We ran LDA on the MgZnSe₂ (112̄0) surface (R3m) (6.1 Å film) (remark: doubtful: it includes the strain energy of another functional's geometry) and found that its E_surf is 0.56 J m⁻². We ran LDA on the Al₅P₄As (112̄0) surface (R3m) (3.9 Å film) and found that its E_surf is 0.85 J m⁻². We ran PET-OMAD-S (machine-learned potential) on the (010) surface of MgCd2SeTe2 (Cm) (11.2 Å film) and found that its E_surf is 0.30 J m⁻². We ran SevenNet-l3i5 (machine-learned potential) on the (001) surface of monoclinic AlNbO4 (C2/m) (6.2 Å film) and found that its E_surf is 0.66 J m⁻². We ran PBE on the (100) surface of PdNiGe2 (Pmn21) (5.2 Å film) (remark: doubtful: it includes the strain energy of another functional's geometry) and found that its E_surf is 1.15 J m⁻². We ran r2SCAN on the GeO₂ (0 0 1) surface (Pa3̄) (9.5 Å film) (remark: doubtful: it includes the strain energy of another functional's geometry) and found that its E_surf is 1.19 J m⁻². We ran bond-order (force field) on the Cd₂SeTe (112̄0) surface (R3m) (9.1 Å film) and found that its E_surf is 0.62 J m⁻². When the (110) surface of NiSi2 (Fm-3m) (11.5 Å film) is calculated with PET-OMat-S (machine-learned potential), the E_surf is 1.10 J m⁻². We ran PBE on the CdZnO₂ (0 1 0) surface (Pmc2₁) (12.1 Å film) and found that its E_surf is 0.74 J m⁻². When the Ru₃Ir (1 0 0) surface (Imm2) (8.1 Å film) is calculated with PBEsol, the E_surf is 3.89 J m⁻². Experimentally, ZrO2 (monoclinic, P21/c) has a mean surface energy of 3.4 J/m² (surface enthalpy, anhydrous surface, averaged over facets, calorimetry on nanoparticles). We ran rigid-ion Morse (force field) on the (010) surface of monoclinic ZrO2 (P21/c) (7.9 Å film) and found that its E_surf is 3.82 J m⁻². We ran PBEsol on the (110) surface of B2 WMo (Pm-3m) (13.3 Å film) and found that its E_surf is 3.34 J m⁻². When the Cu3Ti-type Cu₃Sn (1 0 0) surface (8.5 Å film) is calculated with PBEsol+D3(BJ) (remark: doubtful: it includes the strain energy of another functional's geometry), the E_surf is 1.87 J m⁻². We ran LDA on the rock salt PbTe (0 0 1) surface (9.7 Å film) and found that its E_surf is 0.34 J m⁻². We ran SevenNet-0 (machine-learned potential) on the ScVGe₄ (1 1 0) surface (F222) (4.3 Å film) and found that its E_surf is 0.78 J m⁻². We ran LDA (VWN) on the Cu₂ZrP₂ (0001) surface (P3̄m1) (18.3 Å film) (remark: doubtful: it includes the strain energy of another functional's geometry) and found that its E_surf is 0.88 J m⁻².